Calculated properties

Within r2SCAN, the (-103) twin plane in monoclinic HfO2 (remark: not checked against measurements; a lower structure may exist; may depend on the cell's size) is found to have a work of separation of 2.30 J/m².
the gas-phase dissociative ionization e⁻ + SiBr(OMe)3 → Si(OMe)3 + Br⁺ + 2 e⁻ was studied in B2GP-PLYP-D3(BJ)//ωB97X-D3(BJ) (remark: not checked against measurements), where its thermochemical threshold energy at 0 K equals 16.05 eV.
the hydrolysis of the Si–C bond in Si(OH)F2-CH2SiH3 (a cluster model of SiC or SiCO) by water in aqueous solution (+3 explicit H2O, pure H2O, associative) was studied in DLPNO-CCSD(T)/CBS//B3LYP-D4 plus ωB97M-V/SMD solvation (remark: this method missed its lab check; in ωB97M-V/SMD it lies below a neighboring minimum, so is no barrier from that side), where its Gibbs energy of the first transition state relative to the separated reactants (Si-O forms, 25 °C) equals 36.6 kJ/mol.
Interstitial O in ruthenium monosilicide (RuSi) (space group No. 221) (lowest-energy site, O referenced to H2O with H2 as by-product) was studied in r2SCAN+rVV10 on rescaled r2SCAN geometries (remark: not checked against measurements), where its solution energy (without zero-point energy) equals 4.13 eV and its solution energy (with zero-point energy from r2SCAN) equals 3.90 eV.
The reaction In* + CO(g) → In(CO)* at a top In atom (originally bonded to 6 F) on (01-12) InF3 surface (surface area of 1.17 nm² per cell) was studied in r2SCAN+rVV10 (remark: not checked against measurements), where its reaction energy of the ligand's uptake equals -0.32 eV.
Tetrakis(dimethylamido)hafnium adsorbed on a full inhibitor layer of butyltrihydroxysilane (bound by Si(nBu)(OH)3 + NH2* → SiC4H11O3* + NH3; 3.4 per nm²) on amorphous Si3N4 with 4.3 NH2 and 4.3 NH per nm² (1.16 nm² cell) was studied in transition-state theory on r2SCAN+rVV10 (remark: not checked against measurements; one patch of a glass that a learned potential made; the slab has a lower form; with estimated vibrations), where its Arrhenius activation energy of molecular desorption (250 °C) equals 0.69 eV, its log10 of the prefactor of molecular desorption in s⁻¹ (250 °C) equals 19.1, its log10 of the rate constant of molecular desorption in s⁻¹ (150 °C) equals 10.9 and its log10 of the rate constant of molecular desorption in s⁻¹ (250 °C) equals 12.5.
an isolated pair of neutral Co and Au atoms (lowest electronic state found, relative to the separate atoms) was studied in scalar-relativistic Hartree-Fock (remark: not checked against measurements), where its interaction energy (0.8 Å apart) equals 439.3 eV, its interaction energy (0.9 Å apart) equals 265.2 eV, its interaction energy (1 Å apart) equals 166.4 eV, its interaction energy (1.1 Å apart) equals 107.1 eV, its interaction energy (1.2 Å apart) equals 70.43 eV and its interaction energy (1.3 Å apart) equals 47.49 eV.
Within LC-ωPBE-D3(BJ)/SMD//B3LYP-D4, the oxidative reaction of CH3C(O)OOH with the Si–Si linkage of the silicon model cluster SiH2(OH)–SiH2SiH3 in aqueous medium (extra explicit H2O: 3, etchant: 1 mol/L, reaction type: multistep oxidation) (remark: this method missed its lab check) is found to have a Gibbs energy of the reactant complex relative to the separated reactants (25 °C) of 17.7 kJ/mol, a Gibbs energy of the first transition state relative to the separated reactants (Si-O forms and 3 H transfers, 25 °C) of 74.8 kJ/mol, a Gibbs energy of the intermediate relative to the separated reactants (adduct, 25 °C) of 73.2 kJ/mol, a Gibbs energy of the second transition state relative to the separated reactants (Si-O forms, Si-Si breaks and O-O breaks, 25 °C) of 103.4 kJ/mol and a Gibbs energy of the product complex relative to the separated reactants (25 °C) of -502.7 kJ/mol.